compound; space group; system; functional; remark; result
CdTe; F-43m; APB on (110), after a lateral shift from the ideal structure, 2% in-plane biaxial compressive strain; r2SCAN; -; excess volume per unit fault area, ΔV/A 0.118 Å
(111) generalized stacking fault at the midpoint of the 1/6[11-2] shear in an fcc Cu0.75Zn0.25 random solid solution; -; no segregation; r2SCAN; rough; out-of-plane expansion at the fault 0.05 Å
Hf; P63/mmc; I1-type BSF on (0001), ε∥ = −2% (biaxial, in-plane, tension positive); r2SCAN; rough; excess volume per unit fault area, ΔV/A 0.05 Å
Al; Fm-3m; generalized stacking fault at half the 1/6[11-2] slip vector on (111), short supercell; r2SCAN; rough; excess volume per unit fault area, ΔV/A 0.12 Å
the I2 stacking fault on (0001) in a random wurtzite Al0.667In0.333N alloy; -; without segregation; r2SCAN; one plane may not have kept its fault; out-of-plane expansion at the fault 0.038 Å
Al3Sc; Pm-3m; (111) coherent twin boundary; r2SCAN; rough; excess volume per unit fault area, ΔV/A -0.05 Å
GaSb; F-43m; APB on (110), stretched by 3% perpendicular to the plane, with the work term for that constant stress included; r2SCAN; -; excess volume per unit fault area, ΔV/A 0.015 Å
Zr; P63/mmc; I1-type BSF on (0001), 3% compressive strain normal to the plane, including the work done against the constant normal stress; r2SCAN; rough; excess volume per unit fault area, ΔV/A 0.03 Å
the intrinsic stacking fault on (111) in a random fcc Ag0.25Au0.75 alloy; -; without segregation; r2SCAN; rough; out-of-plane expansion at the fault 0.04 Å
GaAs; F-43m; extrinsic stacking fault (ESF) on (111); r2SCAN; -; "excess volume per unit fault area, ΔV/A 0.031 Å; electron potential-energy step across the fault, towards the cation face -0.001 eV"
SiC; F-43m; antiphase boundary on (110), after sliding sideways from the ideal structure, with 2×10²⁰ free electrons per cm³; r2SCAN; -; excess volume per unit fault area, ΔV/A 0.09 Å
AlSb; F-43m; coherent twin boundary on (111), a rotation twin, under 3% tensile strain along the plane's normal, counting the work against that constant stress; r2SCAN; -; "excess volume per unit fault area, ΔV/A 0.009 Å; electron potential-energy step across the fault, towards the cation face 0.001 eV"
disordered hcp Ru0.917Pt0.083 solid solution sheared by half of 1/3[1-100] across (0001); -; no segregation; r2SCAN; rough; out-of-plane expansion at the fault 0.10 Å
MoSi2; I4/mmm; (110) stacking fault, R = 1/4[1-11]; r2SCAN; rough; excess volume per unit fault area, ΔV/A -0.08 Å
Cu; Fm-3m; coherent twin boundary on (111), under 2% compressive biaxial strain in the plane; r2SCAN; rough; excess volume per unit fault area, ΔV/A 0.00 Å
Ge; Fd-3m; intrinsic stacking fault on (111), in a short supercell; r2SCAN; -; excess volume per unit fault area, ΔV/A 0.037 Å
Cu3Pt; Pm-3m; coherent twin boundary on (111); r2SCAN; rough; excess volume per unit fault area, ΔV/A -0.02 Å
the intrinsic stacking fault on (111) in a random diamond-cubic Si0.75Ge0.25 alloy; -; without segregation; r2SCAN; -; out-of-plane expansion at the fault 0.04 Å
intrinsic stacking fault lying in the (111) plane of random substitutional fcc Cu0.917Al0.083; -; no segregation; r2SCAN; rough; out-of-plane expansion at the fault 0.00 Å
TiC; Fm-3m; (111) CTB centred on a cation layer; r2SCAN; rough; excess volume per unit fault area, ΔV/A -0.02 Å
Ti; P63/mmc; (10-11) coherent twin boundary; r2SCAN; rough; excess volume per unit fault area, ΔV/A 0.10 Å
Si; Fd-3m; (111) coherent twin boundary, 3% compressive strain normal to the plane, including the work done against the constant normal stress; r2SCAN; -; excess volume per unit fault area, ΔV/A 0.024 Å
CdS; P63mc; I1-type BSF on (0001); r2SCAN; -; "excess volume per unit fault area, ΔV/A 0.006 Å; electron potential-energy step across the fault, towards the cation face -0.041 eV"
the I2 stacking fault on (0001) in a random wurtzite Al0.833Sc0.167N alloy; -; without segregation; r2SCAN; -; out-of-plane expansion at the fault 0.13 Å
BN; P63mc; IDB* inversion domain boundary on (11-20); r2SCAN; -; excess volume per unit fault area, ΔV/A 0.026 Å
GaN; P63mc; I1-type BSF on (0001), n = 10×10²⁰ cm⁻³; r2SCAN; -; excess volume per unit fault area, ΔV/A 0.001 Å
InSb; F-43m; extrinsic stacking fault (ESF) on (111); r2SCAN; -; "excess volume per unit fault area, ΔV/A 0.019 Å; electron potential-energy step across the fault, towards the cation face 0.000 eV"
(111) generalized stacking fault at the midpoint of the 1/6[11-2] shear in an fcc Cu0.75Ni0.25 random solid solution; -; no segregation; r2SCAN; "this method probably overstates the magnetism; rough"; out-of-plane expansion at the fault 0.05 Å
Re; P63/mmc; twin-like I3 (T2) stacking fault on (0001) planes; r2SCAN; rough; excess volume per unit fault area, ΔV/A -0.01 Å
InAs; F-43m; APB on (110), after in-plane rigid-body translation from the ideal configuration; r2SCAN; -; excess volume per unit fault area, ΔV/A 0.043 Å
AlAs; F-43m; APB on (112), rigidly shifted along the boundary plane from the ideal structure, averaged over two inequivalent boundaries; r2SCAN; -; excess volume per unit fault area, ΔV/A 0.111 Å
ZnTe; F-43m; APB on (110), n = 10×10²⁰ cm⁻³; r2SCAN; -; excess volume per unit fault area, ΔV/A 0.207 Å